Within DFT-r2SCAN, Ag1 Mg3 Sn4 Sr2 (P4̄m2, No. 115) is found to have an average QTAIM charge of Sr of 1.39 e, an average QTAIM charge of Mg of 1.44 e, an average QTAIM charge of Ag of -0.54 e and an average QTAIM charge of Sn of -1.64 e.
Within DFT-r2SCAN, Mg3 Rh4 Ti1 (P4/mmm, No. 123) is found to have a nearest-neighbour Mg–Rh distance of 2.64 Å and a nearest-neighbour Ti–Rh distance of 2.64 Å.
Within r2SCAN+U, MgNiW2O8 (P1) is found to have an elastic modulus c11 of 243 GPa, an elastic modulus c12 of 90.2 GPa, an elastic modulus c13 of 76.2 GPa, an elastic modulus c22 of 233 GPa, an elastic modulus c23 of 98.9 GPa and an elastic modulus c33 of 185 GPa.
Y5Pd4In (P4/mmm) was studied in DFT-r2SCAN, where its plasma energy ħω_p equals 4.92 eV, its √⟨v_F²⟩ equals 6.18 ×10⁵ m/s, its λ × ρ0 equals 13.1 ×10⁻¹⁶ Ω m², its lowest free-carrier plasma energy equals 4.09 eV, its largest principal plasma frequency equals 5.29 eV and its ρλ product along the best axis equals 11.3 ×10⁻¹⁶ Ω m².
Rb3TlPu2Se6 (C2/m) was studied in r2SCAN+rVV10, where its magnetic polarization J equals 0.24 T.
Within DFT-r2SCAN, Ag1 Al2 (P3̄m1, No. 164) is found to have a bulk elastic modulus of 99 GPa.
Sr2BiGeS5 (Cmc21) was studied in r2SCAN+rVV10 (remark: metallic, and in good metals electrons carry most of the heat), where its Pugh's ratio B/G equals 1.90, its vl equals 4.20 km s⁻¹, its transverse wave speed cT equals 2.34 km s⁻¹, its average sound velocity equals 2.60 km s⁻¹, its Debye temperature θD equals 266 K and its κL,min equals 0.58 W/m-K.
Within DFT-r2SCAN, Ba4 Zn3 (R3̄m, No. 166) is found to have a number of electrons in occupied 5p states per Ba atom of 6.0, an occupied Ba 5p band center relative to the Fermi level of -14.35 eV, a number of electrons in occupied 3d states per Zn atom of 10 and an occupied Zn 3d band center relative to the Fermi level of -7.22 eV.
Within DFT-r2SCAN, Ti3PtN (R-3c) is found to have a magnitude of the N quadrupole coupling constant of 0.061 MHz and a highest pure quadrupole resonance frequency of nitrogen of 0.046 MHz.
Ga1 Mg1 Pd1 (Pnma, No. 62) was studied in DFT-r2SCAN, where its plasma energy ħω_p equals 5.24 eV, its √⟨v_F²⟩ equals 7.63 ×10⁵ m/s, its λ × ρ0 equals 14.4 ×10⁻¹⁶ Ω m², its lowest free-carrier plasma energy equals 4.01 eV, its largest principal plasma frequency equals 6.59 eV and its ρλ product along the best axis equals 9.14 ×10⁻¹⁶ Ω m².
Ba2 Fe1 O6 Ti1 (P3m1, No. 156) was studied in r2SCAN+U, where its d ln μ/d ln V of the magnetic moment μ equals 0.45 and its bulk modulus −V(∂P/∂V) equals 135 GPa.
Within DFT-r2SCAN, B2 Cr1 Nb2 (P4/mbm, No. 127) is found to have an average volume per atom of 11.4 A^3/atom.
Cu1 O3 P1 (Pbcm, No. 57) was studied in r2SCAN+rVV10, where its copper electric field gradient (Vzz) equals -7.34 ×10²¹ V/m², its η of the EFG at Cu equals 0.26, its magnitude of the Cu quadrupole coupling constant equals 39.0 MHz, its highest pure quadrupole resonance frequency of copper equals 19.7 MHz, its phosphorus electric field gradient (Vzz) equals -6.78 ×10²¹ V/m² and its η of the EFG at P equals 0.16.
Within DFT-r2SCAN, Mg1 Ru1 Y4 Zn2 (R3̄m, No. 166) is found to have a shear modulus of 32.6 GPa, an elastic modulus of 84.1 GPa, a Poisson's ratio of 0.29, a calculated density of 5.57 g/cm3, a bulk modulus −V(∂P/∂V) of 66.9 GPa and a universal elastic anisotropy index of 0.43.
Ag3 Cl7 Tc1 (Cm, No. 8) was studied in r2SCAN+rVV10, where its effective electron mass in the b direction equals 5.7 m_0, its effective mass of electrons in the [101̄] direction equals 6.4 m_0 and its me* at 17° from [101] equals 7.6 m_0.
Br6 K1 Pu1 U1 (P3̄1c, No. 163) was studied in r2SCAN+U, where its nearest-neighbour U–Br distance equals 2.94 Å, its nearest-neighbour Pu–Br distance equals 3.02 Å and its nearest-neighbour K–Br distance equals 3.32 Å.